Calculated properties

We ran SOGGA on strontium selenide (Sr2Se3) (I4_1md) and found that its incompressibility is 40 GPa.

When K2ThSb2 (P-3m1) is calculated with PBEsol, the incompressibility is 19 GPa.

We ran PET-OMat-S (machine-learned potential) on FeCo2Zn intermetallic (Fm-3m) and found that its incompressibility is 173 GPa.

When silver copper gallium oxide (AgCuGa2O4) (P-6m2) is calculated with PBEsol, the incompressibility is 161 GPa.

We ran PBEsol on Li6SbAs (P-3m1) (2 + 2 superlattice) and found that its incompressibility is 33 GPa.

We ran SevenNet-0 (machine-learned potential) on potassium aluminum oxide (KAlO3) (P4mm) (remark: doubtful: the cell is unstable against strain in DFT) and found that its incompressibility is 56 GPa.

When Al6P3As2Sb (P-4m2) is calculated with PBEsol, the incompressibility is 75 GPa.

When yttrium scandium aluminum nitride (YScAlN3) (P3m1) is calculated with PET-OMat-S (machine-learned potential), the incompressibility is 186 GPa.